Simulation summary

Compound, Space group, Case, Theory, Remark, Result
CaNbSn, I4/mmm, -, PET-MAD-S 1.6 (machine-learned potential), -, volume 25 Å³ per atom
S7Se3Sn3Zr2, Cm, "2D sheet, layer count 2", r2SCAN+D3(BJ), -, electron affinity 5.4 eV
BaLaAu4, P6/mmm, "(11-20) surface, 4.8 Å film", r2SCAN+SOC, doubtful: it includes the strain energy of another functional's geometry, surface energy 0.9 J/m²
CdZn3S2Te2, Cm, "Cu substituting for Zn (site 6 of 6), 1 in 12", DFT (PBEsol), -, substitution energy 0.9 eV
Ni-Cu compound NiCu, P63/mmc, "(10-10) surface, slab thickness = 4.3 Å", DFT-LDA, -, computed band gap 0.0 eV
Cl2CoS2, C2/m, "(0 0 1) surface, slab thickness = 20.9 Å", r2SCAN+rVV10, "doubtful: a missing or small moment may come from starting with too little spin, or none", work function 6.0 eV
Fe-Co compound FeCo3, P-3m1, -, MEAM (force field), without LO-TO splitting, top optical phonon 284 cm⁻¹
F2O6P2Ti, P-3m1, "2D sheet, layer count 3", SevenNet-l3i5+D3(BJ) (machine-learned potential), -, cleavage energy 0.3 J/m²
Ca-Ag-Zn-Al compound Ca2Ag4Zn3Al, C222, "Ga on the Zn site (8-fold site), 1 of 9 replaced", DFT (PBEsol), doubtful, density of states within about 0.4 eV of the Fermi level 0.407 states/eV per atom
Fe-Pd-Al compound Fe2Pd8Al, C2/m, -, DFT (PBEsol), -, density of states within about 0.4 eV of the Fermi level 0.744 states/eV per atom; spin polarisation near the Fermi level -41.02 %; shear modulus (Hill average) 63.56 GPa; Young's modulus (Hill average) 171.7 GPa; largest spin moment on one atom 3.193 μB; Poisson's ratio (Hill average) 0.350
anti-ThCr2Si2-type BiGd2O2, -, "(1 0 0) surface, slab thickness = 7.7 Å", r2SCAN meta-GGA, -, net moment 2.9 μB per atom
nickel germanide (Ni3Ge), I4/mmm, "(1 0 0) surface, slab thickness = 9.0 Å", WC, doubtful: it includes the strain energy of another functional's geometry, surface energy 2.1 J/m²
half-Heusler AuErSn, F-43m, "(1 1 0) surface, slab thickness = 4.7 Å", r2SCAN meta-GGA, -, net moment 0.9 μB per atom
As3In4Na4P, P1, -, DFT (PBEsol), doubtful: the gap is so narrow that the bands may be inverted, mean electron mass 0.09 electron masses
lanthanum indium oxide (LaInO3), P21/m, "(0 1 0) surface, slab thickness = 6.1 Å", HISS+SOC, -, computed band gap 4.6 eV
Fe5Co3Pt8, Pm, "neutral Co-on-Fe antisite (site 4 of 5), 32-atom cell", DFT (PBEsol), -, mean outward shift of the defect site's first shell of neighbours -0.010 Å; largest shift of a host atom 0.028 Å